First-principles data

HSE06 on r²SCAN geometries gives a Ga atom (with a share of the trapped electrons; neighbours O at 1.82, 1.88 and 1.93 Å; nearest metal Ga at 2.44 Å; 5.41 Å from the defect) at interstitial H (charge -1; as a hydroxyl; nearest metals Ga at 2.4 Å, Zn at 2.5 Å, Zn at 2.7 Å, Ga at 3.2 Å and Ga at 3.2 Å) in amorphous Ga-Zn oxide (Ga:Zn = 2:1) (remark: such values missed their lab check; a learned potential made the glass; metals trap two of the electrons) a ⁷¹Ga QCC (C_Q) of 16.5 MHz and an asymmetry η_Q of the quadrupole coupling tensor of 0.87. r2SCAN gives a Ga atom (bonded to 5 O at 1.87 to 2.04 Å) in amorphous In-Ga oxide (In:Ga = 1:5) (defect-free, quenched sample 8) (remark: such values missed their lab check; a learned potential made the glass) a ⁷¹Ga QCC (C_Q) of 9.4 MHz and an asymmetry η_Q of the quadrupole coupling tensor of 0.36. r2SCAN gives a Ga atom (bonded to 4 O; 3.47 Å from the defect) at interstitial H (charge +1; as a hydroxyl; nearest metals Ga at 2.4 Å, Zn at 2.5 Å, In at 2.6 Å, In at 2.8 Å and Zn at 3.4 Å) in non-crystalline In–Ga–Zn oxide with [In]:[Ga]:[Zn] = 1:4:1 (remark: such values missed their lab check; a learned potential made the glass) a ⁷¹Ga QCC (C_Q) of 18.6 MHz and an asymmetry η_Q of the quadrupole coupling tensor of 0.76. LAK on r²SCAN geometries gives a Ga atom (bonded to 5 O; 3.16 Å from the defect) at an O vacancy holding one H (charge -1; as H on metal; the missing O was bonded to 3 Ga; nearest metals Ga at 1.6 Å, Ga at 1.7 Å, Ga at 2.1 Å, Ga at 3.2 Å and Ga at 3.6 Å) in amorphous Ga-Zn oxide (Ga:Zn = 5:1) (remark: such values missed their lab check; a learned potential made the glass; metals trap two of the electrons) a ⁷¹Ga QCC (C_Q) of 15.8 MHz. HSE06 on r²SCAN geometries predicts that a Ga atom (bonded to 5 O; 3.42 Å from the defect) at an O vacancy holding one H (charge -1; as H on metal; the missing O was bonded to 3 Ga; nearest metals Ga at 1.4 Å, Ga at 1.5 Å, Ga at 2.6 Å, Ga at 2.8 Å and Ga at 3.4 Å) in Ga₂O₃ in the amorphous state (remark: such values missed their lab check; a learned potential made the glass; the structure isn't a minimum in HSE06; metals trap two of the electrons) has a ⁷¹Ga QCC (C_Q) of -9.4 MHz.